First-principles data

Within DFT (r2SCAN), Ta₅V₅Cu₂ (#51) (periodic 2/2 multilayer) is found to have an avg. distance from Ta to its 14 NNs of 2.937 angstrom.